DFT results

We ran HSEsol on Pt2Ni3 (I4/mmm) (on the lattice of Pt2Ag3) and found that its calculated band gap is 0.00 eV.
We ran PBEsol+SOC on SrNiO2 (P4/mmm) and found that its calculated band gap is 0.00 eV.
We ran r²SCAN+D3(BJ) on Hf2S3Te (C2/m) (+2% uniaxial strain along [010]) and found that its calculated band gap is 0.39 eV.
We ran v2-sregTM on S1 Sc5 Se4 Si1 (C2/m, no. 12) ((001) in-plane biaxial strain of -3%, no out-of-plane cell relaxation) and found that its calculated band gap is 0.00 eV.
When CuNbSe3 (C2/m) is calculated with HSE06, the calculated band gap is 0.43 eV.
When B20 MnSi (biaxially strained by +1% in the (110) plane) is calculated with OFR2, the calculated band gap is 0.00 eV. Measurements on unstrained MnSi (P213) find a band gap of 0 eV (a metal, no gap).
We ran HSE06+D3(BJ) on Al1 Cl1 S1 (P2₁/m, no. 11) and found that its calculated band gap is 4.94 eV.
When Mg8 S16 Si3 Ti1 (Pm, no. 6) is calculated with B3PW91, the calculated band gap is 3.54 eV.
When Co1 Ga3 (P4₂/mnm, no. 136) is calculated with PBEsol, the calculated band gap is 0.00 eV. In experiments on it, the band gap is 0 eV (tetragonal, a metal, no gap).
We ran r2SCAN on Mo1 Ru6 (C2/m, no. 12) (biaxially strained by -0.8% in the (001) plane) and found that its calculated band gap is 0.00 eV.
We ran HSE06 on Br6 Pd1 S2 (P1̄, no. 2) (at a pressure of 8 GPa) and found that its calculated band gap is 1.43 eV.
We ran DD-r²SCANH on In5GaP5As (Pmm2) and found that its calculated band gap is 1.37 eV.
When Cs1 Ge1 I6 Sb1 (P312, no. 149) is calculated with DD-PBE0, the calculated band gap is 3.47 eV.
We ran HSE06 on Br1 Ca4 Cl1 H6 (C2/m, no. 12) (+3% [010] uniaxial strain, lateral dimensions fixed) and found that its calculated band gap is 2.66 eV.
We ran WC on Mn1 O6 Sr1 W1 (P312, no. 149) and found that its calculated band gap is 1.65 eV.
We ran PBEsol+D3 on wurtzite GeC (P63mc) (-1.5% biaxial strain in the (0001) plane) and found that its calculated band gap is 2.29 eV.
We ran HSEsol on Ta1 Ti1 W2 (Fm3̄m, no. 225) and found that its calculated band gap is 0.00 eV.
We ran HSE12 on Al1 Fe5 Mn2 (I4/mmm, no. 139) (remark: doubtful: it relaxed to a cell whose proportions differ from the given one's by over 8%) and found that its calculated band gap is 0.00 eV.
When Ge2 S1 Se1 Te2 (P2, no. 3) is calculated with r2SCAN, the calculated band gap is 0.60 eV.
We ran HSE12 on Cl1 Mo1 O3 Rb1 (P2₁/m, no. 11) and found that its calculated band gap is 1.13 eV.
We ran PBEsol on InGaSSe (Pmn21) (remark: doubtful: it relaxed to a cell whose proportions differ from the given one's by over 8%) and found that its calculated band gap is 0.89 eV.
We ran HSEsol on Au1 Cd1 P1 (P6₃/mmc, no. 194) and found that its calculated band gap is 0.00 eV.
We ran GFN1-xTB (tight binding) on C3 Ge3 Si4 (R3m, no. 160) (at a pressure of 6 GPa) and found that its calculated band gap is 0.00 eV.
We ran LDA on Co1 Ir1 O8 Sb2 (P1̄, no. 2) (biaxially strained by -0.75% in the (010) plane) and found that its calculated band gap is 0.00 eV.
When Se8 Sn1 Tl4 (R3m, no. 160) ([0001] axis strained uniaxially by -2.25%) is calculated with PBEsol+D3, the calculated band gap is 0.00 eV.
When Br4 I2 Rb2 Ti1 (C2/m, no. 12) is calculated with HSE06, the calculated band gap is 2.34 eV.
We ran DD-RSH-CAM on LaGaO3 (Pm-3m) and found that its calculated band gap is 5.59 eV. In experiments on LaGaO3 (orthorhombic perovskite, Pnma), the band gap is 4.4 eV.
When Ge4 Ni1 Pd2 Pt1 (Pm, no. 6) ([001] axis strained uniaxially by +1.5%) is calculated with r2SCAN, the calculated band gap is 0.00 eV.
When As4 Re1 Rh3 (Pm, no. 6) (biaxially strained by -2% in the (001) plane) is calculated with vdW-DF-C09, the calculated band gap is 0.00 eV.
When cubic double perovskite Sr₂AlTaO₆ ([110] axis strained uniaxially by -1%) is calculated with TPSSh, the calculated band gap is 4.53 eV.
We ran PBEsol+DMFT on Pt1 Ru3 (I4/mmm, no. 139) and found that its calculated band gap is 0.00 eV.
We ran PBEsol on K2LiScBr6 (I4/m) and found that its calculated band gap is 3.13 eV.